First-principles data

HSE06 hybrid DFT run on Hf₄SeS₃Te₄, two-dimensional structure (remark: doubtful) finished: ionization energy = 4.9 eV
r2SCAN+D3(BJ) run on In₅GaSe₆ in Cm, two-dimensional structure, 1-layer finished: heat of formation = -0.6 eV/atom